Computed values

Ru2PrGe2 (No. 139)
functional: r2SCAN+rVV10
D_calc: 8.87 g/cm^3
decomposition energy ΔEd (compound minus competing phases): -117 meV per atom
DOS at the Fermi level: 0.41 per eV per atom

Fe2O4B warwickite (No. 14)
functional: r2SCAN+U
D_calc: 4.44 g/cm^3
decomposition energy ΔEd (compound minus competing phases): 25 meV per atom